Simulation summary

| Compound | Space group | Theory | Electrons per atom (filled shells, Zn 3d) | Band centre from the Fermi level (filled shells, Zn 3d) [eV] |
|---|---|---|---|---|
| cubic Ca₃MgZn | Pm3̄m | r²SCAN | 10 | -7.07 |